Simulation summary

When orthorhombic ordered Ge0.875Si0.125O2 (Cmmm, no. 65) (temperature: 300) is calculated with r²SCAN, the κL along the highest-κ direction at 300 K (r2SCAN, BTE) is 50.96 W/(m·K), the average lattice thermal conductivity κL at 300 K without isotope scattering (Boltzmann transport equation, r2SCAN) is 35.41 W/(m·K), the four-phonon scattering fraction for heat-carrying modes at 300 K from the Boltzmann transport equation with r2SCAN is 2.4 %, the MFP below which phonons contribute 50% of κ_lat at 300 K (r²SCAN, BTE) is 87.0 nm, the lattice contribution to the thermal conductivity along a at 300 K (Boltzmann transport, r2SCAN functional) is 24.59 W/(m·K) and the lattice thermal conductivity along the b axis at 300 K (BTE, r2SCAN) is 26.09 W/(m·K).
We ran r²SCAN on orthorhombic CsInSb4 (Pnma, no. 62) (temperature: 300) and found that its κL along the highest-κ direction at 300 K (r2SCAN, BTE) is 2.63 W/(m·K), its average lattice thermal conductivity κL at 300 K without isotope scattering (Boltzmann transport equation, r2SCAN) is 1.25 W/(m·K), its four-phonon scattering fraction for heat-carrying modes at 300 K from the Boltzmann transport equation with r2SCAN is 17.3 %, its MFP below which phonons contribute 50% of κ_lat at 300 K (r²SCAN, BTE) is 14.2 nm, its lattice contribution to the thermal conductivity along a at 300 K (Boltzmann transport, r2SCAN functional) is 0.58 W/(m·K) and its lattice thermal conductivity along the b axis at 300 K (BTE, r2SCAN) is 2.63 W/(m·K).
When tetragonal TiTaRu4GaGe (P4/mmm, no. 123) (temperature: 300) is calculated with r²SCAN (remark: without scattering by electrons), the κL along the highest-κ direction at 300 K (r2SCAN, BTE) is 18.13 W/(m·K), the average lattice thermal conductivity κL at 300 K without isotope scattering (Boltzmann transport equation, r2SCAN) is 21.14 W/(m·K), the lattice contribution to the thermal conductivity along a at 300 K (Boltzmann transport, r2SCAN functional) is 18.13 W/(m·K), the lattice thermal conductivity along the b axis at 300 K (BTE, r2SCAN) is 18.13 W/(m·K) and the κL,c(300 K) from DFT (r2SCAN) + phonon BTE is 16.14 W/(m·K).
We ran r²SCAN+rVV10 on orthorhombic CuHg2GaTe4 (Pmn2_1, no. 31) (temperature: 300) and found that its κL along the highest-κ direction at 300 K (r2SCAN, BTE) is 1.29 W/(m·K), its average lattice thermal conductivity κL at 300 K without isotope scattering (Boltzmann transport equation, r2SCAN) is 1.05 W/(m·K), its 4ph share of heat-carrying phonon scattering at T = 300 K in vdW-corrected r2SCAN is 27 %, its MFP below which phonons contribute 50% of κ_lat at 300 K (r²SCAN, BTE) is 28.5 nm, its lattice contribution to the thermal conductivity along a at 300 K (Boltzmann transport, r2SCAN functional) is 1.29 W/(m·K) and its lattice thermal conductivity along the b axis at 300 K (BTE, r2SCAN) is 0.81 W/(m·K).
When rhombohedral CoAlO3 (R3c, no. 161) (temperature: 300, grain: 20) is calculated with r²SCAN, the κL along the highest-κ direction at 300 K (r2SCAN, BTE) is 68.44 W/(m·K), the average lattice thermal conductivity κL at 300 K without isotope scattering (Boltzmann transport equation, r2SCAN) is 60.41 W/(m·K), the four-phonon scattering fraction for heat-carrying modes at 300 K from the Boltzmann transport equation with r2SCAN is 1.7 %, the MFP below which phonons contribute 50% of κ_lat at 300 K (r²SCAN, BTE) is 115.3 nm, the lattice contribution to the thermal conductivity along a at 300 K (Boltzmann transport, r2SCAN functional) is 56.29 W/(m·K) and the lattice thermal conductivity along the b axis at 300 K (BTE, r2SCAN) is 56.29 W/(m·K).
When ZnSb2 (Pna21) (temperature: 300) is calculated with r²SCAN, the κL along the highest-κ direction at 300 K (r2SCAN, BTE) is 7.70 W/(m·K), the average lattice thermal conductivity κL at 300 K without isotope scattering (Boltzmann transport equation, r2SCAN) is 7.01 W/(m·K), the four-phonon scattering fraction for heat-carrying modes at 300 K from the Boltzmann transport equation with r2SCAN is 9.5 %, the MFP below which phonons contribute 50% of κ_lat at 300 K (r²SCAN, BTE) is 202.0 nm, the lattice contribution to the thermal conductivity along a at 300 K (Boltzmann transport, r2SCAN functional) is 6.20 W/(m·K) and the lattice thermal conductivity along the b axis at 300 K (BTE, r2SCAN) is 6.91 W/(m·K).
We ran r²SCAN on LaAc2BiThO4Te (P4/nmm) (temperature: 300) and found that its κL along the highest-κ direction at 300 K (r2SCAN, BTE) is 7.45 W/(m·K), its average lattice thermal conductivity κL at 300 K without isotope scattering (Boltzmann transport equation, r2SCAN) is 5.55 W/(m·K), its four-phonon scattering fraction for heat-carrying modes at 300 K from the Boltzmann transport equation with r2SCAN is 8.5 %, its MFP below which phonons contribute 50% of κ_lat at 300 K (r²SCAN, BTE) is 22.1 nm, its lattice contribution to the thermal conductivity along a at 300 K (Boltzmann transport, r2SCAN functional) is 7.45 W/(m·K) and its lattice thermal conductivity along the b axis at 300 K (BTE, r2SCAN) is 7.45 W/(m·K).
When Ag2ZnGeTe4 (I-4) (temperature: 300) is calculated with r²SCAN, the κL along the highest-κ direction at 300 K (r2SCAN, BTE) is 1.47 W/(m·K), the average lattice thermal conductivity κL at 300 K without isotope scattering (Boltzmann transport equation, r2SCAN) is 1.48 W/(m·K), the four-phonon scattering fraction for heat-carrying modes at 300 K from the Boltzmann transport equation with r2SCAN is 23.9 %, the MFP below which phonons contribute 50% of κ_lat at 300 K (r²SCAN, BTE) is 75.5 nm, the lattice contribution to the thermal conductivity along a at 300 K (Boltzmann transport, r2SCAN functional) is 1.47 W/(m·K) and the lattice thermal conductivity along the b axis at 300 K (BTE, r2SCAN) is 1.47 W/(m·K).